| crystal | symmetry | case | functional | energy separation from the CBM up to the lowest empty d state in one-shot GW on r2SCAN [eV] |
|---|---|---|---|---|
| SnAgF6 | P-1 | start: r²SCAN | spin-polarised G₀W₀@r2SCAN | 0.00 |